1. InGaZnO4 (amorphous, quench rate = 3 K/ps), Zn atom (neighbours O at 1.94, 1.99 and 2.01 Å; H at 1.69 Å; nearest metal Zn at 2.88 Å; 1.69 Å from the defect) at interstitial H (charge -1; as H on metal; nearest metals Zn at 1.7 Å, Zn at 1.9 Å, In at 2.2 Å, Ga at 2.7 Å and Ga at 3.1 Å): r²SCAN ΔSCF (remark: not checked against measurements; a learned potential made the glass; usually not the lowest form at this charge; includes a lasting rearrangement of the glass; without the cell's charged background, about 0.2 eV higher per unit of positive charge) Zn 2p core-level binding energy shift relative to the Zn average in the defect-free film 0.14 eV